Formula; Method; Remark; Result; expt.
PdW on amorphous ZrO2; r2SCAN with HSE06 band edges; "a learned potential made the glass; doubtful"; hole Schottky barrier 3.65 eV; -
NiSi(011) on a SrCaSn(101) substrate; r2SCAN+rVV10; this method failed a lab check: work of separation; separation work 1.93 J m⁻²; -
PbTi3O7(001)/In2Si2O7(110) stack; r2SCAN+rVV10 with HSE06 band edges; -; "barrier height for holes going from the film to the substrate 1.49 eV; barrier height for electrons going from the substrate to the film -0.00581 eV"; -
TlI(010) with a V2AlC(0001) overlayer; r2SCAN+rVV10 with HSE06 band edges; this method failed a lab check: a barrier's change between two metals on one substrate; "electron Schottky barrier 0.953 eV; hole Schottky barrier 1.30 eV"; -
Pm-3m NiAl(110) on P6422 TaSi2(10-10); r2SCAN+rVV10; -; "separation work 2.93 J m⁻²; minimum interfacial distance 2.18 Å; CPD 1.10 eV"; -
LuN(100) with a Ni3S2(01-12) overlayer; r2SCAN+rVV10 with HSE06 band edges; this method failed a lab check: a barrier's change between two metals on one substrate; "electron Schottky barrier 0.329 eV; hole Schottky barrier 0.735 eV"; -
Fm-3m Ag(100) on R-3m LaCuO2(01-12); r2SCAN+rVV10; -; "minimum interfacial distance 2.32 Å; interfacial dipole shift 1.36 eV"; -
RuAs2(101) with a Pm(0001) overlayer, lattice match 2; r2SCAN+rVV10 with HSE06 band edges; "this method failed a lab check: a barrier's change between two metals on one substrate; 4f levels left out"; "electron Schottky barrier 0.513 eV; hole Schottky barrier 0.485 eV"; -
W5Si3(110) on a Ca(111) substrate, lattice match 2; r2SCAN+rVV10; -; "separation work 2.40 J m⁻²; minimum interfacial distance 2.80 Å; CPD 1.55 eV"; -
CdSnP2(110) with a MoP(0001) overlayer, lattice match 2; r2SCAN+rVV10 with HSE06 band edges; this method failed a lab check: a barrier's change between two metals on one substrate; "electron Schottky barrier 0.253 eV; hole Schottky barrier 0.946 eV"; -
AlGaN (Al fraction 0.625)/AlGaN (Al fraction 0.375) heterostructure grown on GaN(0001); HSE06 with spin–orbit coupling; this method failed a lab check: barrier for holes; barrier height for holes going from the first layer to the second layer -0.105 eV; -
GaN covered by GeSiO4; r2SCAN with hybrid band edges; a learned potential made the glass; hole barrier height 2.99 eV; -
Fm-3m RbBr(110) on P42/mnm SnO2(110), fit 2; r2SCAN+rVV10 with HSE06 band edges; -; "barrier height for holes going from the film to the substrate -0.0442 eV; barrier height for electrons going from the substrate to the film 2.46 eV"; -
Fm-3m Cu(111) on Pm-3m Na3OCl(100), fit 3; r2SCAN+rVV10 with HSE06 band edges; this method failed a lab check: a barrier's change between two metals on one substrate; "electron Schottky barrier 0.656 eV; hole Schottky barrier 3.01 eV"; -
Pnma GeS(001) on I-42d CuGaS2(110); r2SCAN+rVV10; -; "separation work 0.458 J m⁻²; minimum interfacial distance 2.46 Å; interfacial dipole shift -0.725 eV"; -
4H-SiC covered by Ba2Nb2O7; r2SCAN with hybrid band edges; a learned potential made the glass; hole barrier height 3.04 eV; -
monoclinic Al2O3(100) on an AlP(110) substrate; r2SCAN+rVV10; -; "separation work 0.457 J m⁻²; minimum interfacial distance 1.91 Å; interfacial dipole shift -1.02 eV"; -
VN(100) on an Ir(100) substrate; r2SCAN+rVV10; -; "separation work 3.74 J m⁻²; minimum interfacial distance 2.05 Å; CPD -2.13 eV"; -
film of Au on ZnS(110); r2SCAN with HSE06 band edges; "this method failed a lab check: a barrier's change between two contacts on one III–V crystal; this method failed a lab check: a barrier's change between two nitrides or other such compounds on Si or Ge"; "electron Schottky barrier 1.60 eV; hole Schottky barrier 1.76 eV"; Au on ZnS: Schottky barrier for electrons 2 eV (300 K, n-type)
Fm-3m Ni(100) on Pnma CaH2(100); r2SCAN+rVV10; this method failed a lab check: work of separation; separation work 2.24 J m⁻²; -
Dy(10-10) on a ZrSiO4(100) substrate; r2SCAN+rVV10; -; "minimum interfacial distance 2.38 Å; interfacial dipole shift -0.0162 eV"; -
Cu2O(111) on an AlInN2(100) [wurtzite (11-20)] substrate; r2SCAN+rVV10; -; "separation work 1.91 J m⁻²; minimum interfacial distance 1.77 Å; interfacial dipole shift 0.0110 eV"; -
cubic C(111)/SrH2(001) stack, lattice match 3; r2SCAN+rVV10 with HSE06 band edges; -; "barrier height for holes going from the film to the substrate 2.01 eV; barrier height for electrons going from the substrate to the film 3.10 eV"; -
P63mc CdSe(10-10) on P21/c La2Si2O7(100); r2SCAN+rVV10; -; "separation work 0.573 J m⁻²; minimum interfacial distance 2.27 Å; interfacial dipole shift 2.48 eV"; -